Computed values

| Compound | Space group | Case | Functional | Remark | Result |
|---|---|---|---|---|---|
| 8-formula-unit SrTiO3 perovskite supercell with 1 Nb substituted for Ti and 1 N for O | - | lowest arrangement found, stress-free, space group P1, pseudocubic axes a ≤ b ≤ c, single domain at 0 K and fixed strain | DFT (LDA) | the same calculation in r2SCAN+rVV10 missed its lab check; a very soft mode makes the permittivity uncertain along one axis; the cell is polar, so this may be a frozen ferroelectric's response; omits the quantum motion that keeps real SrTiO3 non-polar | minimum eigenvalue of the total (electronic + ionic) dielectric tensor 115; middle principal value of the diagonalised static permittivity tensor 242; static dielectric constant ε_s (largest principal component) 404 |
| O vacancy with added 2 H near the interface of orthorhombic Hf0.5Zr0.5O2(100) on amorphous SiO2 | - | 0.3 Å into the orthorhombic Hf0.5Zr0.5O2 from interface 1 | DFT-HSE06 | one site in one model | net magnetic moment (spin only) in charge state -2 0.00 μ_B |
| β-Si3N4(0001) with 6.0 OH and 6.0 NH per nm² | - | (cyclopentadienyl)trimethoxohafnium adsorbed, 1.50 nm² cell, gas at 10 Pa | transition-state theory on r2SCAN+rVV10 | not checked against measurements; the slab has a lower form | log10(θ) at adsorption-desorption equilibrium for the intact molecule, 250 °C, reactions ignored -6.2 |
| gas-phase dissociation YMeCl2 → YMeCl + Cl | - | - | r2SCAN-D4//ωB97X-D3(BJ) | not checked against measurements | bond dissociation energy at 0 K 5.32 eV |
| the reaction CCHCHCHC* → CHCHCHC* + C* on Si-terminated ZrSi2(021) (axes c < a < b) | - | - | harmonic transition-state theory on r2SCAN+rVV10//rev-vdW-DF2 | the same calculation in rev-vdW-DF2 missed its lab check on barriers | log10 of the forward rate constant in s⁻¹ at 200 °C 3.0; log10 of the forward rate constant in s⁻¹ at 300 °C 4.6; log10 of the forward rate constant in s⁻¹ at 400 °C 5.8; log10 of the backward rate constant in site⁻¹ s⁻¹ at 300 °C and unit coverages -0.4 |
| Hf0.5Zr0.5O2 with the monoclinic P21/c structure, Ba acceptors on 6.25% of the cation sublattice, O-site vacancies (3.12%) providing charge compensation | - | stress-free, one quasi-random Hf15Zr15Ba2O62 cell | DFT-r2SCAN | not checked against measurements | shortest pseudocubic lattice parameter 5.120 Å; intermediate pseudocubic lattice parameter 5.271 Å; pseudocubic long-axis length 5.319 Å |
| adsorbed Ru monomer on clean θ-TaN(0001) (Ta-terminated) | - | - | rev-vdW-DF2 | the same calculation in r2SCAN+rVV10 missed its lab check on metal adatoms | adatom binding energy relative to the free atom (negative = bound) -7.454 eV |
| Ir(111) with a quarter monolayer of O adsorbed at fcc hollows in a (2×2) pattern | - | Si atom (bonded to N and 3 C; one of 2 alike) of intact adsorbed SiMe3(NHSiMe3), coverage 0.98 per nm² | PBEsol ΔSCF on r2SCAN+rVV10 geometries | its lab check passed, but had no case like this | silicon 2p3/2 electron binding energy below the Fermi level after calibration against a single experimental peak 99.73 eV |
| RuAl | Pm-3m | (6 -1 1) surface, unreconstructed, vicinal to Al-ended (100), third lowest-energy edge termination in PBEsol at midway chemical potentials, whose least coordinated atom is Al with 7 neighbours, with 1 fewer Al atom per period than the crystal and its terraces would have | RPBE on rescaled PBEsol geometries | not checked against measurements | workfunction 3.71 eV |
| (301)[010] symmetric tilt grain boundary in C11b WSi2 | - | - | DFT-r2SCAN | not checked against measurements | grain boundary energy (γ_gb) 1.831 J m-2; V_xs/A 0.32 Å |
| reaction Ni(cyclo[CCHCHCHCH])(Cp)* → Ni(Cp)* + cyclo[CCHCHCHCH]* on Ni(111) | - | - | optB88-vdW//rev-vdW-DF2 | this method puts whole depositions too far uphill | ΔE_r (each adsorbed species calculated separately) 0.69 eV |
| isolated slab with 8 metal-atom layers built from bulk P21/c ZrO2 in the (011) orientation | - | with 3 H2O taken up on each face per 38 Å² cell | r2SCAN+rVV10 | the same calculation in HSE06 missed its lab check; sensitive to the arrangement of H; the k-mesh can miss a band edge | IE from the bulk valence band edge (two-face mean) 5.98 eV |
| gas-phase oxidative addition Rh(EtCp)(CO) + NH3 → RhH(EtCp)(NH2)(CO) | - | - | ωB97M-V//ωB97X-D3(BJ) | - | κ_Eckart (highest TS, 100 °C) 1.9; κ_Eckart (highest TS, 200 °C) 1.5; κ_Eckart (highest TS, 300 °C) 1.3; κ_Eckart (highest TS, 400 °C) 1.2 |
| alpha-gallium nitride | - | interstitial nitrogen (N_i), charge +2, spin 1/2, about C1 symmetry, nucleus: Ga with 4 N at 1.88 to 2.05 Å, 2.7 Å from the atom with the most spin | r2SCAN on HSE06 geometries | - | C_Q(⁶⁹Ga) 67.2 MHz; N↑ − N↓ in the atom's Voronoi cell 0.033 electrons |
| the aqueous cleavage of the Si-O bond of Si(OSiH3)2(CH3)-OSiH3 (a cluster model of a low-k organosilicate) by water (helped by H3PO4) | - | 3 further explicit waters, etchant at 1 mol/L, an alternative to the lowest path found, direct path with no adduct | r2SCAN-D4/SMD//B3LYP-D4 | this method missed its lab check | effective activation Gibbs energy at 25 °C (maximum rise above the lowest preceding minimum, reactants included) 100.0 kJ/mol |
| lone Ir adatom at a step of W(110) whose edge runs along a close-packed row | - | - | transition-state theory on PBEsol with r2SCAN+rVV10's prefactor | the same calculation in r2SCAN+rVV10 missed its lab check on barriers; the prefactor is assumed, and may be tenfold off | step-edge exchange rate per path for adatom descent at 25 °C 3.6e-12 s⁻¹; step-edge exchange rate per path for adatom descent at 100 °C 1.8e-07 s⁻¹; step-edge exchange rate per path for adatom descent at 250 °C 0.042 s⁻¹; step-edge exchange rate per path for adatom descent at 400 °C 40 s⁻¹ |
| amorphous Ga-Zn oxide (Ga:Zn = 1:1) | - | H atom (neighbours Zn at 2.08 Å (which has 3 O); nearest O at 2.37 and 2.62 Å; H at 0.764 Å) at an O vacancy holding two H (charge +1; as H2; the missing O was bonded to 2 Ga and 2 Zn; nearest metals Ga at 1.9 Å, Zn at 2.4 Å, Zn at 3.0 Å, Zn at 3.0 Å and Ga at 3.1 Å) | DFT-r2SCAN | a learned potential made the glass; this form is never the stable one in HSE06 | s-projected atomic spin population (PAW sphere) 0.013 electrons |
| HfH + H⁻ channel of DEA to gaseous HfH2 | - | - | CCSD(T)//ωB97X-D3(BJ) | not checked against measurements | thermochemical onset at 0 K 2.11 eV |
| L11 CuPt | - | r2SCAN structure | DFT-PBEsol | - | ρλ along the a axis at constant λ 6.77 ×10⁻¹⁶ Ω m²; product of bulk resistivity and electron mean free path for current along c, with constant mean free path 15.0 ×10⁻¹⁶ Ω m²; resistivity-mean free path product ρλ in the constant-λ approximation (from the orientationally averaged conductivity) 8.28 ×10⁻¹⁶ Ω m² |
| otherwise H-covered Ge(110) | - | reaction SiH3CH3(g) → SiH2CH3* + H* (dissociative adsorption) at two bonded surface atoms (bare Ge and bare Ge), 1.36 nm² cell | RPBE//r2SCAN+rVV10 | not checked against measurements | E_ads before reaction (negative = bound) 0.18 eV; product energy referenced to the separated reactants -0.73 eV |
| a-Ga-Zn-O (cation ratio Ga:Zn = 1:5) | - | Ga atom (with a share of the trapped electrons; neighbours O at 1.84, 1.89 and 1.96 Å; nearest metal Zn at 2.35 Å; 3.86 Å from the defect) at interstitial H (charge -1; as a hydroxyl; nearest metals Zn at 2.4 Å, Zn at 2.4 Å, Zn at 2.4 Å, Ga at 2.9 Å and Zn at 2.9 Å) | DFT-r2SCAN | such values missed their lab check; a learned potential made the glass; metals trap two of the electrons, and in HSE06 such forms are almost never as stable as charge +1 | ⁷¹Ga quadrupole coupling constant (C_Q) -25.0 MHz; EFG asymmetry parameter η 0.50 |
| polar Pca2₁ phase of ZrO2 with 6.25 cat.% Sc and 6.25 cat.% Nb | - | stress-free, one quasi-random Zr28Sc2Nb2O64 cell, uniform polarization reversal through the tetragonal structure | HSE06 on r2SCAN+rVV10 geometries | not checked against measurements | barrier height for polarization switching 37.9 meV per formula unit |
| the gas-phase dissociative ionization e⁻ + SnMe3Cl → SnMe3⁺ + Cl + 2 e⁻ | - | - | PBE0-D3(BJ)//ωB97X-D3(BJ) | not checked against measurements | thermochemical onset at 0 K 10.52 eV |
| free pair of neutral hydrogen and nitrogen atoms | - | lowest electronic state found, relative to the separate atoms | scalar-relativistic MP2 | not checked against measurements | interatomic potential at 0.25 Å 140.6 eV; interatomic potential at 0.3 Å 95.02 eV; interatomic potential at 0.35 Å 64.85 eV; interatomic potential at 0.4 Å 44.27 eV; interatomic potential at 0.45 Å 29.96 eV; interatomic potential at 0.5 Å 19.90 eV |